Calculations on the gas-phase dissociative ionization e⁻ + MoCp2H2 → MoCpH2⁺ (rearranged) + Cp + 2 e⁻ with B2GP-PLYP-D3(BJ)//ωB97X-D3(BJ) (remark: not checked against measurements) yield a 0 K thermochemical limit for the reaction of 12.04 eV.
With CCSD(T)//ωB97X-D3(BJ), we obtain for the gas-phase dissociative ionization e⁻ + ScCp → Sc⁺ + Cp + 2 e⁻ (remark: not checked against measurements) a 0 K thermochemical limit for the reaction of 10.17 eV.
Calculations on SnH2⁻ formation by electron attachment to gas-phase SnH2I with loss of a neutral iodine atom with r2SCAN-D4//ωB97X-D3(BJ) (remark: not checked against measurements) yield a 0 K thermochemical limit for the reaction of 0.58 eV.
With CCSD(T)//ωB97X-D3(BJ), we obtain for the gas-phase dissociative electron attachment e⁻ + HfEtCl2 → HfEtCl⁻ + Cl (remark: not checked against measurements) a 0 K thermochemical limit for the reaction of 4.30 eV.
Calculations on the gas-phase dissociative electron attachment e⁻ + SnMe3(GeH3) → SnMe3 + GeH3⁻ with ωB97M-V//ωB97X-D3(BJ) (remark: not checked against measurements) yield a 0 K thermochemical limit for the reaction of 1.13 eV.
With ωB97M-V//ωB97X-D3(BJ), we obtain for Zn(NiPr2)⁻ formation by electron attachment to gas-phase ZnCl(NiPr2) with loss of a neutral chlorine atom (remark: not checked against measurements) a 0 K thermochemical limit for the reaction of 3.38 eV.
Calculations on the gas-phase dissociative electron attachment e⁻ + YMe2(OH) → YMe2 + OH⁻ with ωB97M-V//ωB97X-D3(BJ) (remark: not checked against measurements) yield a 0 K thermochemical limit for the reaction of 3.80 eV.
With r2SCAN-D4//ωB97X-D3(BJ), we obtain for the gas-phase dissociative electron attachment e⁻ + RhI3 → RhI2 + I⁻ (remark: not checked against measurements; the double hybrid and the other functionals disagree; a ground state's spin is unsure) a 0 K thermochemical limit for the reaction of -1.31 eV.